Simulation summary

crystal	theory	remark	reaction energy (each species adsorbed separately) [eV]
dissociation of adsorbed CHNCH into adsorbed HCN and CH on the Si-terminated CoSi₂(111) surface	RPBE//rev-vdW-DF2	not checked against measurements	0.55